{"compound": "B3InP2Sb2", "space_group": "R3m, rhombohedral", "method": "r²SCAN", "calculated minimum direct band gap [eV]": 0.220}